Simulation summary

## α-cristobalite SiO2(101) with 4.9 single silanols per nm², band of the O-H stretch of OH bonded to Hf (the 2nd highest in wavenumber of 3 such; one mode per cell) at the reacting site before the step Hf-O-H* + ZrCl4 → Hf-O-ZrCl3* + HCl (earlier: HfCl4 binds at O-H and loses Cl as HCl, then H2O replaces the grafted group's Cl with OH, releasing HCl (three times)), 1.6 nm² cell
rev-vdW-DF2 results
mean length of the bonds involved in the stretch: 0.969 Å

## amorphous Ga-Zn oxide (Ga:Zn = 5:1), O atom (bonded to 3 Ga at 1.81 to 1.96 Å), defect-free, quenched sample 1
HSE06 on r²SCAN geometries results
remark: such values missed their lab check; a learned potential made the glass; the sign means little, as η is near 1
¹⁷O quadrupole coupling constant (C_Q): 5.27 MHz

## reaction Ni(Me-amd)* → Ni* + Me-amd* on Al/Ni-terminated NiAl(110) precovered with 4.3 CN per nm², 0.94 nm² cell, Me-amd: N,N'-dimethylacetamidinate
harmonic transition-state theory on optB88-vdW//rev-vdW-DF2 results
remark: the same calculation in rev-vdW-DF2 missed its lab check on clean surfaces' barriers; the layer rearranges into a higher form than its reference, and a lower one may exist; the saddle has no imaginary mode on a rigid slab; the search may have missed a lower arrangement of the layer
lg(k_rev/s⁻¹) at 300 °C, site-normalised, unit coverages: 7.0

## a-Al2O3 slab with 7.2 surface OH per nm², methanesulfonic acid adsorbed, supercell area of 1.11 nm²
r²SCAN+rVV10 results
remark: not checked against measurements; one patch of a glass that a learned potential made; the slab has a lower form
molecular ΔE_ads (negative for binding): -1.47 eV

## gaseous Mo(MeCp)(CO)2⁻, singlet, anion of: dicarbonyl(methylcyclopentadienyl)molybdenum
ωB97X-D3(BJ) results
ZPE correction: 3.534 eV

## amorphous In-Ga oxide (In:Ga = 1:1), In atom (bonded to 6 O; 2.04 Å from the defect) at an O vacancy (charge +2; the missing O was bonded to 1 In and 3 Ga; nearest metals In at 2.0 Å, Ga at 2.3 Å, Ga at 2.5 Å, Ga at 2.6 Å and Ga at 2.9 Å)
r²SCAN results
remark: such values missed their lab check, which had only other elements; a learned potential made the glass
¹¹⁵In NQCC (C_Q): -212 MHz
quadrupolar asymmetry parameter ηQ: 0.82

## β-Ga2O3 [C2/m], O vacancy defect (Vac(O)), charge +1, spin 1/2, on the O site with 3 Ga at a mean 1.91 Å, about Cs symmetry, nucleus: O with 3 Ga at 1.84 to 1.95 Å, 1.84 Å from the atom with the most spin, mean of 2 alike
r²SCAN on HSE06 geometries results
remark: this charge is never the stable one; in a test radical the isotropic part was over 25% off the all-electron value
Fermi contact hyperfine coupling a_iso of ¹⁷O: -47.3 MHz
oxygen-17 anisotropic hyperfine constant b, defined by A∥ = a + 2b: -9.98 MHz

## the aqueous conversion of [Co(OH)2(H2O)4] (octahedral, quartet) to [Co(OH)2(H2O)3] (trigonal bipyramidal, quartet), balanced by liquid water
LC-ωPBE-D3(BJ)/SMD//B3LYP-D4 with no outer waters results
remark: not checked against measurements
standard Gibbs energy change (ΔG°, 25 °C): -20.2 kJ/mol

## MoO(OH)* + H* → MoO* + H2O* on Mo(110)
rev-vdW-DF2 results
remark: this method puts whole depositions too far uphill
ΔEr (each adsorbed species calculated separately): 1.61 eV

## adsorbate-free Ir(111), O atom (bonded to H and C, and to Ir of the surface; donating an H bond to O) of intact adsorbed hexafluoroacetylacetone (enol), 0.98 nm⁻² coverage
RPBE ΔSCF on r²SCAN+rVV10 geometries results
remark: not checked against measurements
core-level O 1s binding-energy shift (relative to O bonded to H and C in gaseous Hhfac, after adding the adsorbate-free surface's work function): -2.70 eV

## pristine surface of amorphous InGaZnO4, surface Zn atom (bonded to 3 O; 1.9 Å below the surface's top heavy atom; one of 2 alike)
r²SCAN on r²SCAN+rVV10 geometries results
remark: one small patch, and a learned potential made the glass
Zn Bader charge (ground state): 1.25 e
Zn Bader charge (core-hole state, incl. hole charge): 1.82 e
CLS_max − CLS_min for Zn 2p3/2 over like atoms (initial state): 0.30 eV

## wurtzite AlN with Sc on 8.33% of the cation sites, (0001) film at +3% biaxial strain, one quasi-random Al44Sc4N48 cell, uniform polarization reversal through the layered hexagonal structure
HSE06 on r²SCAN+rVV10 geometries results
calculated band gap Eg (at the transition state): 4.0 eV

## clean CoSi2(111) with the surface stacking sequence Si/Co/Si, surface Co atom (bonded to 7 Si, and to I of the adsorbate; 0.4 Å below the adsorbate-free surface's top heavy atom) beside intact adsorbed HI, 0.91 nm⁻² coverage
PBEsol ΔSCF on r²SCAN+rVV10 geometries results
remark: its lab check passed, but had no case like this; its calibration, in a metal, may not carry over; at best metastable, as a reacted form is lower
Co 2p3/2 binding energy (referenced to the Fermi level, calibrated to one measured line): 778.30 eV

## (Y, Al) co-substituted perovskite CaTiO3 (2 Y on Ca sites and 2 Al on Ti sites per 8 formula units), one SQS supercell relaxed to zero stress, P1 symmetry, pseudocubic a ≤ b ≤ c
PBEsol on r²SCAN+rVV10 geometries results
remark: not checked against measurements
a-axis Born effective charge averaged over the O atoms: -2.82 e
mean Born effective charge Z*bb of O: -2.81 e
mean Born effective charge Z*cc of O: -2.84 e

## gas-phase reaction Ba(nacnac)2 → Ba(nacnac) + nacnac, nacnac: N,N'-dimethyl-2,4-pentanediiminato
a collision-limit estimate on PBE0-D3(BJ) results
remark: not checked against measurements
log10 of the upper limit to the high-pressure-limit rate constant (s⁻¹) at 200 °C: -18.9
log10 of the upper limit to the high-pressure-limit rate constant (s⁻¹) at 300 °C: -12.0
log10 of the upper limit to the high-pressure-limit rate constant (s⁻¹) at 400 °C: -7.2

## wurtzite AlN [P63mc], C on N's site next to Ge on Al's site, charge +1, Cs symmetry, atom: the defect's C, with 1 Ge and 3 Al as neighbours
r²SCAN results
on-site force constant along the stiffest axis (all other atoms fixed): 25.5 eV/Å²
intermediate principal value of the onsite force-constant tensor Φii (all other atoms clamped): 16.4 eV/Å²
self-force constant along the softest principal axis with the rest of the lattice frozen: 12.7 eV/Å²

## Er-doped m-HfO2 (P21/c), 6.25 cat% Er, with 1.56% compensating O vacancies, on a (111) polar-phase template at 0% epitaxial strain, in its own energetically favored orientation, one Hf30Er2O63 quasirandom configuration
r²SCAN+rVV10 results
remark: not checked against measurements; the monoclinic phase is strongly distorted
smallest of the three pseudocubic lattice parameters: 5.073 Å
length of the middle pseudocubic axis: 5.174 Å
longest pseudocubic lattice constant: 5.377 Å

## Cu/Cu(100), single adatom at a close-packed step with alternating Cu and Co edge atoms
transition-state theory on r²SCAN+rVV10 with PBEsol's prefactor results
remark: this method missed its lab check on barriers; the added element's arrangement is assumed
interlayer mass-transport rate per path, hopping mechanism, downward, at 25 °C: 0.0047 s⁻¹
interlayer mass-transport rate per path, hopping mechanism, downward, at 100 °C: 4.7 s⁻¹
interlayer mass-transport rate per path, hopping mechanism, downward, at 250 °C: 12000 s⁻¹
interlayer mass-transport rate per path, hopping mechanism, downward, at 400 °C: 970000 s⁻¹

## wurtzite-phase GaN(0001) film with top and bottom MoSi2(110) electrodes shorted together, 8 cation planes thick, tetragonal MoSi2 strained to fit the film, single domain
RPBE on r²SCAN+rVV10 geometries results
remark: the same calculation in r2SCAN+rVV10 missed its lab check; the electrode is strained by up to 5.8%; an electrode reconstructed; an interface reacted; includes any change in the interface's bonding
change in electron barrier height on polarisation reversal (pointing away from the electrode minus towards it): -0.59 eV

## CHCHCH on Al/Co-terminated CoAl(110)
rev-vdW-DF2 results
net Bader charge of the adsorbate: -1.70 e
ΔΦ upon adsorption (1 adsorbate per 0.91 nm²): -0.42 eV
ω_max of the adsorbate (harmonic): 2976 cm^-1

## acid ionization of [RuO3(OH)(H2O)] to [RuO4]⁻ and H⁺ with loss of H2O in aqueous solution
ωB97M-V/C-PCM//B3LYP-D4 with no outer waters and a literature proton hydration energy results
remark: the same calculation in ωB97M-V/SMD missed its lab check
−log₁₀ Ka (T = 25 °C): -5.2

## clean ruthenium (0001) surface, reaction Hf(OtBu)4 → C16H35HfO4* + H* (by C-H scission; Hf(OtBu)4 = tetrakis(tert-butoxo)hafnium) at a full inhibitor layer of butanal (bound by butanal → C4H7O* + ½ H2; 3.8 per nm²), supercell area of 1.57 nm²
r²SCAN+rVV10 results
remark: the inhibitors move aside, over an unknown barrier
QTAIM charge of the reacting Ru atom at the transition state: 0.15 e
QTAIM charge of the reacting C atom at the transition state: -0.20 e
QTAIM charge of the reacting H atom at the transition state: -0.15 e

## the gas-phase dissociation SbH2(tBu)⁻ → SbH(tBu) + H⁻
ωB97M-V//ωB97X-D3(BJ) results
remark: not checked against measurements; the ion is at best metastable
dissociation energy at 0 K: 1.47 eV

## AlBr2I adsorbed on Al/Sc-terminated Al3Sc(111)
r²SCAN+rVV10//rev-vdW-DF2 results
remark: the same calculation in rev-vdW-DF2 missed its lab check on binding energies; some starts fell apart, so it may be short-lived
G_ads (harmonic), 10 Pa, 200 °C: -0.99 eV
G_ads (harmonic), 10 Pa, 300 °C: -0.73 eV
G_ads (harmonic), 10 Pa, 400 °C: -0.47 eV

## fluorinated silicate glass (SiOF) containing 7 at.% F (Si36F8O68 cell), reaction Si-F + H2O → Si-OH + HF of one molecule with one Si-F bond, at one 1.58 Å bond picked as typical, with the attacked Si bonded to F at 1.58, O at 1.60, O at 1.62 and O at 1.62 Å, and the leaving F to 1 Si, with the molecule beside it, before it reacts
r²SCAN+rVV10 results
remark: the glass is a bond-switching model
QTAIM charge of the attacked Si center: 3.28 e
net Bader charge on the departing F: -0.84 e
Bader charge q of the O from the incoming molecule: -1.22 e
net Bader charge on the transferring H: 0.61 e

## pristine (-111) facet of m-HfO2, one impact of a neutral 15 eV Ar atom, incident along the normal, aimed at a point 0.1 Å from the highest atom, which is O, on a line that passes 0.10 Å from O at the top and 1.82 Å from Hf 0.9 Å below the top, slab at 0 K
r²SCAN molecular dynamics results
remark: one trajectory, not a mean
Ar projectile depth at deepest penetration (from the topmost host atom, positive downward): -0.97 Å
distance of closest approach between the projectile and any Hf atom: 2.73 Å
distance of closest approach between the projectile and any O atom: 1.74 Å
largest kinetic energy acquired by a recoiling O atom of the target: 3.62 eV
largest kinetic energy acquired by a recoiling Hf atom of the target: 3.13 eV

## gaseous AlCl(OH)2⁺, doublet, cation of: chlorodihydroxoaluminium
ωB97X-D3(BJ) results
r(Al-Cl): 2.112 Å
smallest aluminum–oxygen internuclear separation (central atom to ligand): 1.615 Å
maximum centre-to-ligand Al–O distance: 1.733 Å
smallest angle subtended at aluminum by its chlorine and oxygen neighbours: 80 deg
largest ∠Cl–Al–O: 137 deg
angle between two Al–O bonds: 143 deg

## 4H-SiC [P63mc], V on Si's site, 4H polytype, quasi-cubic (k) Si site, charge -1, 2 unpaired electrons, no free-carrier scattering, 1e20 defects/cm³, averaged over directions
HSE06 (partly with r²SCAN force constants) + T-matrix and Boltzmann transport results
remark: the same calculation in r2SCAN missed its lab check on dopants that give free carriers; the defect's scattering is probably a little low; leaves out scattering by the defect's spin or reorientation; from a small supercell, whose images affect the defect strongly
phonon thermal conductivity at room temperature with defect-induced force-constant changes but no mass difference: 294 W/(m·K)

## a-Ta2O5 slab with 4.7 surface OH per nm², bis(ethylcyclopentadienyl)ruthenium adsorbed on a full inhibitor layer of butylphosphonic acid (bound by BuPO3H2 + OH* → PC4H10O3* + H2O; 4.7 per nm²), supercell area of 1.27 nm²
transition-state theory on rev-vdW-DF2//r²SCAN+rVV10 results
remark: not checked against measurements; one patch of a glass that a learned potential made; the slab has a lower form; with estimated vibrations
common logarithm of k_des in s⁻¹ for the molecularly adsorbed species leaving intact at 150 °C: 12.1

## interfacial W in the Cu(111)/bcc-Ta(110) coincidence-lattice supercell, one solute atom per 0.78 nm², with Ta strained 3.1% and -2.7% to fit a 14:10 surface-cell match at 10.2° rotation
RPBE results
remark: the same calculation in r2SCAN missed its lab check; an idealized interface, with no sites tried inside the Ta; the conductor would break within itself first
Rice-Wang ΔW_sep per solute, solute retained on the cleaved Ta surface (< 0 embrittling): 0.78 eV

## amorphous In-Ga mixed oxide with a molar In-to-Ga ratio of 3:1, In atom (bonded to 6 O at 2.06 to 2.34 Å), undefected host, quenched structure no. 4
HSE06 on r²SCAN geometries results
remark: such values missed their lab check, which had only other elements; a learned potential made the glass
¹¹⁵In NQCC (C_Q): -145 MHz

## Ti-alloyed polar Pca2₁ HfO2 with Ti on 12.5% of cation sites, fully relaxed, single Hf28Ti4O64 SQS
LDA results
average clamped static dielectric constant: 24.5
static dielectric constant along the long a axis at fixed strain: 22.0
constant-strain static dielectric constant, b-axis component: 27.4
static dielectric tensor component ε33 at fixed strain, with 3 along the polar axis c: 24.0